Relaxed structures from a DFT study of interstitial Ge near the interface of HfO2/SiO2 on Si0.75Ge0.25(001) strained to Si

They can include metastable forms and reference structures, such as a clean host or a free molecule. Learned potentials proposed many of the starting structures, and made any amorphous part.

A periodic cell (Ge45H8Hf66O260Si200), relaxed in HSE06:
579
Lattice="10.8885 10.8885 0 -10.8885 10.8885 0 1.0626 -0.3853 38.1647" pbc="T T T"
O -7.994 13.61 0.082
O -2.457 8.046 0.167
Si -1.349 9.235 0.225
O 2.965 13.514 0.222
Si -6.793 14.71 0.219
O -2.482 18.979 0.163
Si -1.34 20.135 0.225
Si 1.646 1.709 0.325
Si 2.089 7.066 0.295
Si -6.695 9.374 0.317
Si 4.159 14.627 0.285
Si 2.099 17.963 0.282
Si -3.606 6.938 0.437
Si 4.227 9.321 0.39
Si -1.614 14.232 0.358
Si -3.616 17.852 0.421
Si -1.656 3.532 0.531
Si -3.37 12.619 0.452
Si 7.632 12.629 0.538
Si 1.915 12.305 0.557
Si 0.341 8.127 1.52
Ge -7.988 10.914 1.545
Si 0.346 19.011 1.506
Si 3.129 5.471 1.632
Si -2.36 10.874 1.627
Si -5.148 13.628 1.604
Ge -2.422 16.157 1.565
Si 3.133 16.331 1.595
Ge -5.216 8.134 1.673
Ge 5.715 8.109 1.744
Si 8.608 10.883 1.702
Ge 0.194 13.452 1.71
Si 5.801 13.582 1.669
Ge 0.151 2.714 1.801
Ge -2.501 5.344 1.768
Ge 3.1 10.779 1.842
Si -6.518 12.224 2.937
Ge 1.627 15.002 2.943
Si -0.98 17.588 2.892
Ge 1.638 4.179 3.014
Si -0.983 6.754 2.967
Si -9.283 9.493 2.985
Ge -3.803 9.558 3.011
Ge 7.123 9.57 3.047
Si -6.496 6.732 3.099
Si 4.406 6.726 3.141
Si 1.606 9.42 3.076
Si 4.492 12.214 3.089
Si -3.838 14.939 3.062
Si -1.025 1.249 3.216
Si -3.875 4.041 3.173
Si -1.064 12.091 3.158
Ge -2.368 18.953 4.338
Si -7.901 8.145 4.366
Ge -2.398 8.106 4.365
Si 2.998 8.104 4.441
Si -5.213 10.89 4.386
Si -2.457 13.549 4.398
Ge -7.87 13.582 4.363
Ge 3.016 13.58 4.373
Si 0.279 16.311 4.394
Si -2.449 2.666 4.465
Si -5.173 5.421 4.521
Si 0.277 5.466 4.455
Si -10.534 10.796 4.499
Si 0.318 10.784 4.497
Si 5.76 10.869 4.497
Si -5.118 16.289 4.49
Si -3.833 12.215 5.741
Si 1.635 17.673 5.727
Si -1.071 4.056 5.802
Si -3.778 6.78 5.827
Si 1.644 6.778 5.802
Si -6.536 9.498 5.77
Si -1.073 9.46 5.8
Si 4.368 9.485 5.812
Si -9.212 12.217 5.819
Si 1.659 12.207 5.807
Si 7.102 12.215 5.828
Si -6.521 14.937 5.775
Si -1.079 14.927 5.763
Si 4.332 14.949 5.801
Si -3.759 17.659 5.819
Si -1.05 20.335 5.773
Ge -2.464 10.846 7.138
Si 0.294 2.687 7.175
Si -2.414 5.426 7.184
Ge 3.005 5.407 7.174
Ge 0.256 8.093 7.197
Si 5.748 8.13 7.182
Si -5.16 8.15 7.168
Ge 8.471 10.82 7.166
Si -7.847 10.88 7.177
Si 3.032 10.881 7.18
Ge -5.192 13.551 7.152
Si 0.28 13.574 7.159
Ge 5.686 13.564 7.166
Si -2.401 16.3 7.169
Ge 2.972 16.325 7.164
Ge 0.269 18.968 7.171
Si -1.058 1.317 8.542
Si -6.504 6.777 8.542
Ge -9.249 9.516 8.545
Si -1.083 12.213 8.523
Si 1.607 14.949 8.548
Ge -3.817 14.961 8.547
Ge -3.824 4.081 8.559
Si 1.627 4.05 8.562
Si -1.102 6.75 8.612
Si 4.398 6.763 8.553
Si -3.815 9.494 8.563
Ge 1.635 9.525 8.559
Si 7.088 9.483 8.572
Si -6.521 12.209 8.591
Si 4.358 12.214 8.594
Si -1.094 17.633 8.597
Si 0.227 -0.05 9.927
Si 3.02 2.737 9.914
Si -2.466 8.142 9.948
Si 8.434 8.13 9.949
Si 0.208 10.85 9.918
Si -5.13 10.87 9.942
Si 5.759 10.868 9.934
Si 3.008 13.638 9.904
Ge -2.46 2.647 9.951
Si -5.199 5.431 9.953
Si 0.278 5.397 9.953
Si 5.702 5.417 9.957
Ge -7.855 8.129 9.962
Ge 3.036 8.125 9.958
Ge -2.461 13.538 9.955
Si 0.272 16.287 9.954
Si 1.625 1.344 11.145
Si 1.611 12.243 11.134
Si -1.121 4.066 11.283
Si -3.848 6.793 11.285
Si 1.624 6.762 11.328
Si 7.048 6.786 11.287
Si -6.45 9.518 11.292
Si 4.438 9.517 11.285
Si -1.125 14.958 11.286
Si 1.623 17.651 11.328
Si 4.372 4.066 11.365
Si -1.135 9.503 11.355
Si 9.76 9.497 11.356
Si -3.826 12.188 11.403
Si 7.062 12.187 11.398
Si 4.365 14.961 11.359
Ge 0.228 2.609 12.546
Ge -7.863 10.947 12.523
Ge 3.018 10.951 12.507
Ge 0.225 13.502 12.547
Ge -2.5 5.434 12.684
Si 3.035 5.492 12.706
Si 0.264 8.134 12.68
Ge 5.743 8.149 12.746
Ge -2.499 16.32 12.692
Si 3.033 16.383 12.708
Si 0.266 19.02 12.685
Ge -5.146 8.15 12.753
Si -2.495 10.82 12.804
Si 8.394 10.818 12.799
Si -5.169 13.575 12.772
Si 5.716 13.578 12.762
Ge 1.614 4.035 13.88
Si -9.191 9.549 13.877
Si 1.695 9.553 13.868
Ge 1.613 14.927 13.881
Si -1.099 6.809 14.072
Si -6.545 12.184 14.09
Si -1.072 12.168 14.065
Si 4.338 12.186 14.076
Si 9.816 12.165 14.064
Si 7.031 14.959 14.15
Si -1.098 17.697 14.077
Si -6.606 6.885 14.187
Si 4.284 6.885 14.181
Si -3.855 14.959 14.157
Ge -3.804 9.482 14.349
Ge 7.083 9.481 14.343
Si 2.68 2.462 15.234
Si 0.069 5.168 15.224
Si 2.68 13.352 15.231
Si 0.07 16.057 15.229
Si 0.593 0.134 15.29
Si -2.14 2.931 15.313
Si 0.594 11.024 15.287
Si -2.137 13.82 15.318
Si -5.003 5.726 15.443
Si 5.885 5.728 15.443
Si -7.585 8.739 15.363
Si 3.301 8.74 15.354
Si -5.779 10.381 15.403
Si 5.106 10.384 15.391
Si -2.592 7.791 15.625
Si 8.294 7.793 15.622
O 1.611 1.332 15.726
O 1.613 12.22 15.726
O -1.032 4.058 15.781
O -1.028 14.946 15.787
O -3.772 6.702 15.889
O 7.113 6.705 15.891
H 0.827 5.771 16.339
H 0.832 16.662 16.34
O 3.071 3.267 16.584
O 3.075 14.157 16.58
O 0.342 10.206 16.689
O -2.691 13.06 16.653
O 8.193 13.064 16.652
O 0.344 21.096 16.694
O 5.139 5.378 16.849
O 2.52 8.628 16.826
H -5.527 10.799 16.812
H 5.357 10.807 16.799
O 2.525 19.518 16.836
O 5.145 16.267 16.853
O -1.951 8.053 17.116
O -1.95 18.948 17.11
Si 1.313 9.336 17.674
Si 1.314 20.225 17.679
O -4.4 14.42 18.031
O 6.49 14.421 18.041
Si 2.599 3.36 18.125
Si -3.016 13.589 18.146
Si 7.874 13.589 18.147
Si 2.599 14.251 18.12
O 1.082 3.966 18.247
O -0.827 5.896 18.162
O 1.081 14.857 18.24
O -0.832 16.786 18.153
Si -5.563 15.516 18.258
Si 5.327 15.517 18.263
Si -1.069 7.484 18.361
O 0.367 8.226 18.372
Si -1.07 18.374 18.354
O 0.368 19.112 18.37
O -1.654 3.459 18.636
O -1.656 14.349 18.635
O 3.84 4.196 18.775
Si -0.376 4.474 18.811
O -8.914 10.249 18.839
O 1.978 10.25 18.83
O -8.217 12.777 18.757
O 2.67 12.779 18.75
O 3.839 15.087 18.774
Si -0.378 15.365 18.803
O -3.428 12.38 19.108
O 7.464 12.377 19.107
O -4.945 5.554 19.44
O 5.946 5.553 19.431
Si -8.839 11.629 19.687
Si 2.05 11.63 19.679
O -1.852 7.736 19.785
O -1.854 18.631 19.775
O 0.539 1.242 20.039
O 0.539 12.127 20.029
O -4.249 10.076 20.125
O 6.635 10.079 20.128
O -0.185 4.711 20.385
Si -3.38 11.433 20.403
Si 7.509 11.433 20.404
O -0.183 15.606 20.376
O -1.789 11.14 20.611
O 9.099 11.139 20.615
Si -4.539 5.185 20.964
O -7.989 11.46 21.041
O 2.899 11.464 21.033
Si -4.543 16.079 20.958
Si -0.521 1.026 21.212
Si -0.52 11.915 21.205
O -3.1 4.536 21.259
O -3.105 15.427 21.254
Si -1.714 7.984 21.383
Hf -4.926 8.8 21.447
Si -1.71 18.88 21.372
Hf 5.956 8.807 21.454
O 6.333 6.668 21.643
O -5.66 15.066 21.587
O 5.239 15.055 21.595
O -4.558 6.659 21.659
O 3.198 5.773 21.826
O -0.575 8.96 21.788
O -3.853 12.103 21.784
O 7.038 12.104 21.785
O 3.215 16.659 21.832
O -0.56 19.846 21.774
Hf -1.207 4.464 21.988
O -6.769 8.239 22.049
O 4.106 8.242 22.008
O -0.881 13.303 22.04
Hf -1.209 15.354 21.977
O -0.886 2.412 22.05
O -1.6 6.574 22.232
O -3.072 8.548 22.181
O 7.822 8.556 22.172
O -1.597 17.467 22.218
O 2.805 3.158 22.327
Si 3.837 4.382 22.347
O 1.514 7.722 22.309
O 2.811 14.048 22.327
O 1.524 18.603 22.312
Si 3.849 15.266 22.357
O 0.14 0.29 22.495
Si 2.976 7.208 22.518
O 0.14 11.18 22.489
Si 2.983 18.087 22.535
O -5.492 10.257 22.732
O 5.37 10.277 22.728
Hf -7.799 11.941 22.949
Hf 3.098 11.94 22.939
O 0.345 4.816 23.316
Hf 0.662 9.251 23.294
O 0.349 15.705 23.301
Hf 0.668 20.137 23.289
O -8.325 9.966 23.448
O 2.561 9.971 23.448
Hf -3.353 6.637 23.48
Hf 7.54 6.649 23.46
Hf -4.348 11.751 23.675
Hf 6.535 11.758 23.674
O -6.034 12.841 23.719
O 4.851 12.847 23.727
O 1.541 1.842 23.892
O 1.548 12.726 23.885
O 3.793 4.613 24.003
O -4.463 5.019 23.994
O 3.801 15.496 24.012
O -4.465 15.921 23.967
Hf -0.494 1.56 24.107
O -2.078 4.876 24.109
Hf -0.491 12.449 24.098
O -2.523 12.89 24.145
O -2.077 15.771 24.088
O 3.312 7.232 24.192
O -5.045 7.615 24.206
O 5.838 7.636 24.168
O 8.362 12.891 24.16
O 3.313 18.105 24.208
Hf 1.799 3.849 24.347
Hf -6.475 9.201 24.278
Hf 4.405 9.217 24.284
Hf 1.799 14.736 24.334
O 0.528 7.844 24.821
O 0.537 18.735 24.818
Hf -0.511 6.048 24.892
O -2.211 7.45 24.939
O -0.3 10.63 24.885
O 10.588 10.626 24.885
Hf -0.507 16.946 24.869
O -2.205 18.356 24.912
O 6.173 10.18 25.043
Hf 4.993 5.948 25.125
O -4.717 10.176 25.054
O -7.222 11.253 25.212
O 3.668 11.25 25.223
Hf -3.434 14.518 25.151
Hf 7.457 14.512 25.183
Hf 4.996 16.819 25.159
O 0.063 3.078 25.423
O 0.07 13.968 25.407
O 1.329 5.504 25.62
O 1.326 16.39 25.609
O -4.356 12.589 25.676
O 6.527 12.586 25.686
Hf -6.394 13.106 25.854
Hf 4.486 13.104 25.866
O 2.669 3.025 26.06
O 2.665 13.924 26.058
O -5.346 14.927 26.071
O 5.539 14.913 26.1
Hf 2.11 7.341 26.169
O -7.22 8.793 26.176
O 3.653 8.802 26.177
Hf 2.117 18.215 26.171
O -4.245 6.287 26.497
O 6.637 6.317 26.455
O 3.714 6.053 26.656
O -2.33 9.785 26.672
O 8.551 9.791 26.67
O -1.164 16.914 26.733
O 3.708 16.919 26.682
O -1.154 6.011 26.766
Hf -2.639 7.598 26.939
Hf 8.252 7.609 26.912
Hf 10.477 10.436 26.937
Hf -0.415 10.456 26.943
Hf -4.109 10.664 26.913
Hf 6.78 10.686 26.903
O 1.399 0.788 26.995
O 1.225 9.145 27.028
Hf -7.921 10.493 27.049
O 1.399 11.684 27.004
O -2.95 14.688 27.042
O 1.245 20.025 27.016
O -2.959 3.771 27.082
Hf 2.963 10.499 27.065
O -1.017 12.371 27.196
O 9.867 12.351 27.214
Hf 0.883 2.727 27.329
Hf 0.887 13.624 27.315
O -6.246 11.815 27.494
O 4.623 11.828 27.514
O -4.429 8.841 27.718
O 6.415 8.878 27.702
Hf -4.441 15.849 28.017
Hf -4.433 4.936 28.064
O -0.95 18.859 28.138
O 1.904 6.939 28.225
O -0.968 7.948 28.178
O 1.895 17.795 28.227
O -3.684 12.059 28.332
O -0.546 14.832 28.32
O -0.565 3.93 28.367
O 7.191 12.053 28.354
O 2.171 3.835 28.475
Hf -2.073 13.432 28.516
Hf 8.813 13.401 28.548
O 2.188 14.674 28.503
Hf 3.332 5.5 28.644
O -6.052 14.603 28.585
O 4.851 14.602 28.64
O -2.918 6.191 28.708
Hf 3.328 16.354 28.674
O -2.923 17.116 28.657
Hf -0.988 5.875 28.907
Hf -0.99 16.781 28.875
O -5.729 6.412 29.018
O 5.174 6.435 28.993
O -8.158 9.741 29.01
O 2.702 9.774 29.029
O -0.34 10.35 29.019
O 10.59 10.342 29.01
Hf 0.772 8.54 29.131
Hf 0.798 19.415 29.116
Hf -5.365 12.808 29.324
Hf 5.527 12.794 29.383
O 0.891 1.895 29.481
Hf -5.174 8.353 29.544
Hf 5.701 8.385 29.527
O 0.853 12.767 29.515
O -3.676 14.397 29.516
O 7.232 14.356 29.592
O -5.538 10.497 29.8
O 5.332 10.547 29.827
O -7.218 12.418 30.037
O 3.648 12.446 30.089
O 0.125 6.958 30.266
O 0.109 17.864 30.254
Hf 2.311 3.005 30.351
O -1.687 12.828 30.408
O 9.236 12.779 30.428
Hf 2.252 13.873 30.399
O 2.884 5.12 30.533
O -3.566 8.227 30.532
O 7.339 8.336 30.48
O 2.811 15.981 30.563
Hf -7.331 10.384 30.669
Hf 3.533 10.418 30.687
Hf -0.085 11.403 30.736
Hf 10.868 11.394 30.7
O -1.447 15.644 30.763
O -1.428 4.671 30.924
O -6.545 8.485 31.039
O 4.324 8.526 31.013
O 0.831 9.396 31.035
O 0.886 20.261 31.019
O 5.785 13.402 31.444
O -5.143 13.464 31.363
Hf -3.089 14.18 31.51
Hf 7.866 14.131 31.58
O 1.891 0.869 31.751
O 1.002 3.734 31.774
O 1.809 11.804 31.84
O 0.88 14.601 31.818
Si -0.477 15.47 32.032
Si -0.365 4.525 32.117
Si -3.236 8.415 32.099
Si 7.635 8.459 32.06
O 3.419 3.394 32.254
O -3.864 4.911 32.301
Hf 0.214 7.895 32.297
O 9.076 7.859 32.34
O 9.855 10.917 32.349
O 3.414 14.296 32.306
O -3.926 15.868 32.253
Hf 0.185 18.799 32.279
O 2.314 7.249 32.387
O -1.772 7.872 32.36
O -1.116 10.997 32.404
O 2.304 18.086 32.406
O -3.516 9.95 32.489
O 7.406 9.979 32.532
Hf 2.458 5.222 32.605
Hf 2.346 16.066 32.632
O -3.205 12.592 32.675
Si -6.132 13.504 32.665
Si 4.75 13.491 32.711
O 0.289 5.839 32.774
O 6.369 7.646 32.789
O -7.734 9.846 32.832
O 3.104 9.86 32.816
O 7.835 12.586 32.815
O 0.209 16.734 32.751
O -4.423 7.589 32.916
O 4.601 5.988 33.035
Si -2.584 11.165 33.038
O -6.685 12.008 33.001
O 4.161 11.999 33.001
O -1.524 14.659 33.033
Hf -6.911 7.935 33.089
Hf 3.969 8.003 33.075
Si 8.436 11.122 33.071
Si -8.194 11.367 33.133
O -1.125 3.598 33.244
Si 6.236 6.02 33.201
Si 2.65 11.374 33.186
O 4.696 16.856 33.172
Si -4.549 5.955 33.292
O -5.499 14.171 34.011
O 0.263 8.724 34.101
O 5.428 14.107 34.063
O 0.22 19.614 34.087
O 1.896 0.787 34.465
O 2.404 5.247 34.565
O 1.964 11.56 34.611
O 2.36 16.136 34.581
O -3.719 5.869 34.697
O 6.908 6.087 34.682
O 8.507 10.906 34.691
O -2.709 11.056 34.666
Si -1.5 14.497 34.7
Si -0.867 3.463 34.892
O 3.383 7.66 34.948
O 3.288 18.586 34.943
O -0.062 13.893 34.975
O 0.651 2.923 35.232
O -2.719 13.625 35.265
O -1.641 15.962 35.312
O -1.26 4.923 35.437
O -1.642 7.475 35.433
O -1.771 18.51 35.433
O 3.417 2.595 35.49
Si -0.145 8.144 35.539
O 8.922 13.361 35.478
Si -5.852 13.654 35.533
Si -0.221 19.061 35.528
Si 1.933 1.952 35.6
Si -2.408 6.066 35.642
Si 2.435 6.489 35.59
O 6.462 12.324 35.643
Si 5.349 13.487 35.582
Si -2.663 17.171 35.614
Si 2.351 17.41 35.575
Si 8.05 12.029 35.744
Si -3.305 12.162 35.671
O -4.94 12.3 35.69
O 3.86 12.896 35.664
O 0.929 6.998 35.905
O 0.813 17.857 35.863
Si 2.408 12.292 36.005
Ge 0.799 13.945 36.562
H 1.442 15.299 36.724
O -0.078 9.209 36.796
O 5.59 14.491 36.845
O -5.426 14.626 36.775
O -0.067 20.107 36.795
O 2.894 5.924 37.047
O 2.851 16.874 37.023
O 1.88 1.237 37.054
O -2.8 11.74 37.135
O -3.191 17.063 37.14
O -2.996 5.965 37.151
O 8.343 11.56 37.248
H -4.955 9.57 37.294
O 2.552 11.268 37.259
H -0.106 3.588 37.377
H 5.926 9.597 37.388
O -6.723 7.886 37.984
O 4.148 7.899 38.027
